Crystal & Space group & Case & Theory & Remark & Result \\
\hline
FePdNi2N & P4/mmm & P substituting for N, 1 in 6 & DFT-r2SCAN & - & density of states within about 0.4 eV of the Fermi level 0.721 states/eV per atom; spin polarisation near the Fermi level -46.44 %; net spin moment of the cell 22.82 μB; largest spin moment on one atom 3.083 μB \\
trigonal Nb4VC2N3 & P3m1, no. 156 & neutral Nb vacancy (site 4 of 4), 40-atom supercell & DFT-PBEsol & - & density of states within about 0.4 eV of the Fermi level 0.425 states/eV per atom \\
FePt6Cu & Fm-3m & neutral Fe-on-Cu antisite, 32-atom cell & DFT (LDA) & not the ground state & density of states within about 0.4 eV of the Fermi level 1.002 states/eV per atom; spin polarisation near the Fermi level -22.64 %; largest spin moment on one atom 3.140 μB \\
Ca2Pd4ZnGe3 & P-4m2 & Ag substituting for Pd (site 1 of 3), 1 in 16 & r2SCAN+SOC & - & density of states within about 0.4 eV of the Fermi level 0.469 states/eV per atom \\
tetragonal NbNi2Si2 & I4/mmm, no. 139 & Al at the Ni position, 1-in-10 replacement & DFT-PBEsol & - & density of states within about 0.4 eV of the Fermi level 0.427 states/eV per atom \\
cubic HfCu4Al & F-43m, no. 216 & - & r2SCAN+SOC & - & density of states within about 0.4 eV of the Fermi level 0.418 states/eV per atom \\
orthorhombic TiRuIr2O8 & Imm2, no. 44 & - & DFT (LDA) & - & density of states within about 0.4 eV of the Fermi level 0.489 states/eV per atom \\
cubic Ba2FeWO6 & Fm-3m, no. 225 & Bi at the Fe position, 1-in-4 replacement & optB86b-vdW & - & density of states within about 0.4 eV of the Fermi level 0.245 states/eV per atom; spin polarisation near the Fermi level -98.80 %; net spin moment of the cell 11 μB; largest spin moment on one atom 3.531 μB \\